Formula	Space group	System	Functional	Result
Ga₂Li₂O₃Te	C2	-	SevenNet-0 (machine-learned potential)	volume 18 Å³ per atom
Be2Zn5S7	R3m	+2% biaxial strain in the (0001) plane	PET-MAD-S 1.6 (machine-learned potential)	volume 19 Å³ per atom
Al₃NbRu₃Ti	Pmm2	-	PET-OMat-S (machine-learned potential)	volume 15 Å³ per atom
Au₄B	R3̄m	-2.4% biaxial strain parallel to (0001)	SCAN	density of states within about 0.2 eV of the Fermi level 0.344 states/eV per atom